hexagonal Zr6RuBi2(11-21) surface (space group P-62m) by r²SCAN → surface energy 1.41 J/m2